compound & symmetry & case & theory & average outward displacement of the defect's nearest neighbors [Å] & max. displacement of host atoms [Å] \\
\hline
CoNiSi2V2 & R3m & v_Si× center (next to 3 Co and 1 Ni), 24 atoms/cell & GGA-PBEsol & 0.033 & 0.067 \\
AsNb2P3W2 & Fmm2 & W_Nb× center, 24 atoms/cell & GGA-PBEsol & -0.026 & 0.042 \\
C3Hf2Zr2 & R3m & V_C× center (site 2 of 3), 28 atoms/cell & GGA-PBEsol & 0.062 & 0.082 \\
CaCoMnP2 & I-4m2 & V_Mn× center, 25 atoms/cell & GGA-PBEsol & -0.072 & 0.099 \\